{"formula": "KTlI2", "sg": "R3m, No. 160", "xc": "HSE06", "remark": "without LO-TO splitting", "top optical phonon [cm⁻¹]": 104}
{"formula": "MnAl", "sg": "Pm-3m", "xc": "HISS", "remark": "without LO-TO splitting", "top optical phonon [cm⁻¹]": 286}